DFT results

tetragonal Sr₂BeN₂ (space group I4/mmm) (on the lattice of Ca2BeN2) was studied in HSE06 hybrid DFT, where its calculated energy gap equals 2.06 eV.
Ga4AlBN6 (space group R3) (-1% uniaxial strain along [0001]) was studied in GGA-PBEsol, where its atomic volume equals 10.1 Å^3/atom.
Within GGA-PBEsol, trigonal ordered Mg₀.₅Cd₀.₅S₀.₂₅Se₀.₇₅ (space group P3m1) (+1% biaxial strain in the (11-20) plane) (remark: doubtful) is found to have an orientationally averaged electronic relative permittivity ε_r,∞ of 5.755 and a long-wavelength refractive index n_∞ averaged over polarisation directions of 2.399.
tetragonal RbNaS (space group P4/nmm) (+1% uniaxial strain along [001]) was studied in DFT-LDA, where its E_strain equals 0.205 meV per atom and its uniaxial stress σ (positive in tension) equals 0.250 GPa.